First-principles data

Compound  Symmetry  Case  Functional  Mean of the two principal surface stresses (tension positive) [N/m]
Ag2CuF4(111) surface  Cmmm  outermost layer a half-occupied layer of Ag, subsurface F  r²SCAN  0.8
CuZnGaSe3(010) surface  Cm  outermost layer CuZnGaSe3, subsurface CuZnGaSe3  r²SCAN  0.5
Cu2InGaSe4(102) surface  I-42m  outermost layer Se, subsurface Cu2InGaSe2  r²SCAN  0.3
Y3Ag4Sn4(100) surface  Immm  outermost layer Y3Ag4Sn4, subsurface Y3Ag4Sn4  r²SCAN  1.1